We ran SG4 on Sc2PSe (Pmmn, No. 59) and found that its density of states within about 0.4 eV of the Fermi energy is 0.377 states/eV per atom.

We ran WC on a (0001) slab of ZrZn3 intermetallic (P63/mmc, No. 194) (t_film = 8.6 Å) and found that its density of states within about 0.2 eV of the Fermi energy is 0.550 states/eV per atom.

When a (100) slab of beta-RbCrCl3 (C2/m, No. 12) (t_film = 6.0 Å) is calculated with SOGGA (remark: not the ground state), the ionization energy is 3.3 eV.

We ran r2SCAN meta-GGA on a (100) slab of magnesium lanthanum palladium silicide (MgLaPdSi2) (I-4m2, No. 119) (t_film = 6.3 Å) and found that its electron work function is 3.9 eV.

We ran HSE06 hybrid DFT on a (001) slab of K2Ag2GeS4 (Fddd, No. 70) (t_film = 20.7 Å) and found that its theoretical VBM–CBM gap is 3.0 eV.

When a (110) slab of CsCl-type TiRu (t_film = 8.6 Å) is calculated with DFT (PBEsol), the E_surf is 2.8 J/m2.

We ran DFT (PBEsol) on the neutral point defect V_{O} in hafnium oxide (Hf6O) (P-31m, No. 162) (28 atoms per supercell) and found that its density of states within about 0.4 eV of the Fermi energy is 0.706 states/eV per atom.

We ran HSE06 hybrid DFT on a (001) film of PtPd8Sn2 (about 12 Å thick (on the ordered crystal's own axes), with Au for the outermost Pd) and found that its electron work function is 4.7 eV.

When a neutral Nb-on-V antisite in HfNb2VN4 (P3m1) (32-atom cell, from the pure elements) is calculated with PET-OMat-S (machine-learned potential), the formation energy is -0.3 eV.

When the point defect Se_{Br} in WCl3Br (C2/m, No. 12) (1 of 6 replaced) is calculated with DFT-LDA (remark: doubtful), the net μ_spin per cell is 0.018 μ_B and the maximum local spin moment is 0.003 μ_B.

We ran HSEsol on Ti3PdNi2 intermetallic (P4/mmm, No. 123) and found that its density of states within about 0.2 eV of the Fermi energy is 0.961 states/eV per atom.

We ran SevenNet-0 (machine-learned potential) on the neutral point defect V_{B} (site 1 of 3) in scandium niobium boride (ScNbB3) (Cmcm, No. 63) (50-atom supercell, referenced to the pure elements) and found that its formation energy is 2.1 eV.

When the (010) surface of AgMnO4 (P21/c) (8.3 Å film) is calculated with DFT (PBEsol), the electron affinity is 5.6 eV.

We ran HSE06 hybrid DFT on In2Ge2O7 (Fd-3m) and found that its E_f is -1.7 eV per atom.

When the point defect Fe_{Al} (site 1 of 2) in In4Al2P3As3 (P3m1, No. 156) (1 of 8 replaced) is calculated with HSEsol, the theoretical width of the largest electronic gap close to EF is 0.772 eV, the theoretical E_gap (HOMO-LUMO) is 0.772 eV, the net μ_spin per cell is 5 μ_B and the maximum local spin moment is 3.792 μ_B.

When the point defect Ti_{Ru} in CsCl-type RuAl (1 of 16 replaced) is calculated with PET-OMat-S (machine-learned potential), the energy of substitution is 0.0 eV.